Calculated properties

| Crystal | Space group | Theory | Shear modulus [GPa] | Young's modulus [GPa] | Poisson ratio | Density [g/cm³] | Hydrostatic bulk modulus [GPa] | Universal anisotropy index | observed |
|---|---|---|---|---|---|---|---|---|---|
| Al1 F5 K2 | No. 123 | r2SCAN | 18.1 | 45.5 | 0.26 | 2.59 | 28.4 | 1.7 | Al1 F5 K2 (Al1 F5 K2-3, orthorhombic Pbcn): density 2.97 g/cm³ (single crystal, 293 K, X-ray density, single-crystal X-ray diffraction) |
| Ca1 O4 W1 | No. 141 | r2SCAN | 29.2 | 78.3 | 0.34 | 5.30 | 80.8 | 2.1 | Ca1 O4 W1 (I41/a): Young's modulus 96 GPa, Poisson's ratio 0.29, density 6.062 g/cm³ (293 K), bulk modulus 78 GPa; Ca1 O4 W1 (tetragonal, I41/a): shear modulus 37.23 GPa (293 K, Hill average of single-crystal elastic constants) |
| In3 S5 Tl1 | No. 12 | r2SCAN | 16.8 | 43.8 | 0.31 | 5.38 | 35.5 | 1.4 | - |
| O2 Te1 | No. 15 | r2SCAN+rVV10 | 25.5 | 62.2 | 0.22 | 5.77 | 29.2 | 2.8 | O2 Te1 (amorphous): Young's modulus 50.7 GPa (298 K, ultrasonic); O2 Te1 (paratellurite, P41212): shear modulus 20.4 GPa (298 K, isotropic average), density 5.99 g/cm³ (298 K); O2 Te1 (tetragonal, P41212): Poisson's ratio 0.303 (293 K, Hill average from single-crystal constants, ultrasonic pulse), bulk modulus 44.45 GPa (293 K, isothermal, Hill average from single-crystal constants, ultrasonic pulse) |
| Ca1 Li1 P1 | No. 62 | r2SCAN | 40.2 | 95.4 | 0.19 | 2.27 | 48.4 | 0.81 | - |
| Fe1 Sb3 Ti5 | No. 193 | r2SCAN | 56.9 | 148 | 0.30 | 6.94 | 122 | 0.60 | - |
| Au1 Hf2 Si2 | No. 127 | r2SCAN | 76.1 | 197 | 0.29 | 12 | 159 | 1.1 | - |
| Al1 Ga1 Sc6 | No. 123 | r2SCAN | 45.0 | 110 | 0.22 | 3.53 | 65.5 | 0.14 | - |